CaV4O5 in I4/m, No. 87 by r²SCAN → magnetic moment 0.00 μB/atom
Sc4Pt7Al6 in Im-3m, No. 229 by GGA-PBE → magnetic moment 0.00 μB/atom
Ra2BaTeO6 in C2/m, No. 12 by r²SCAN → magnetic moment 0.00 μB/atom
FeRh2O5H in P-3m1 by r2SCAN+rVV10 → magnetic moment 0.00 μB/atom
KBrF2 in P4/mmm by r²SCAN → magnetic moment 0.00 μB/atom
BaSrAsI in P-3m1, No. 164 by r²SCAN → magnetic moment 0.00 μB/atom
SrCaCd in P4/mbm, No. 127 by r²SCAN → magnetic moment 0.00 μB/atom
SrLaNI2 in Ima2, No. 46 by r2SCAN+rVV10 → magnetic moment 0.00 μB/atom
Rb2FePdF6 in I4/mmm by r2SCAN+U → magnetic moment 0.20 μB/atom
SrZnSi in P63/mmc, No. 194 by r2SCAN+rVV10 → magnetic moment 0.00 μB/atom
Ca3NbN3 in Cmcm, No. 63 by r²SCAN → magnetic moment 0.00 μB/atom
Ba4CaTl2Sb in I4/mcm by GGA-PBEsol → magnetic moment 0.00 μB/atom